Calculated properties

With PET-OMat-S (machine-learned potential), we obtain for BaSrAu10 [P6/mmm] (remark: doubtful: the cell and its end members may not have kept one structure) a mixing energy relative to BaAu5 and SrAu5 in the P6/mmm structure of 1.525 meV atom⁻¹.